Calculated properties

formula & functional & remark & result \\
\hline
Fm-3m NdTe(100) on Fd-3m Ag2MoO4(110) & r2SCAN+rVV10 with HSE06 band edges & this method failed a lab check: a barrier's change between two metals on one substrate; 4f levels left out & n-type Schottky barrier 0.94 eV; p-type Schottky barrier 2.55 eV \\
Pt3Ga/InAlAs2(001) Schottky junction & r2SCAN with HSE06 band edges & this method failed its lab check & n-type Schottky barrier 0.75 eV; p-type Schottky barrier 0.61 eV \\
1L WSi2N4 on a TaS2 electrode & r2SCAN+rVV10 with HSE06 band edges & this method failed a lab check: a barrier's change between two contacts, against spectra & n-type Schottky barrier 2.37 eV; p-type Schottky barrier 0.324 eV \\
Mo(110)/SrO(110) (rock salt structure) stack & r2SCAN+rVV10 with HSE06 band edges & - & n-type Schottky barrier 0.87 eV \\